Computed values

| Formula | Space group | Functional | Remark | ΔE_f [eV per atom] |
|---|---|---|---|---|
| Cs2CdGeS4 | I-4, no. 82 | rSCAN | doubtful: it includes the strain energy of another functional's geometry | -1.00 |
| RuNiSi | Pnma, no. 62 | DFT (r2SCAN) | - | -0.53 |
| Mg2HgZnTe4 | P3m1, no. 156 | PET-MAD-S 1.6 (machine-learned potential) | - | -0.72 |
| Pb6SeS2Br6 | C2/m, no. 12 | rev-vdW-DF2 | doubtful: it relaxed to a cell whose proportions differ from the given one's by over 8% | -0.93 |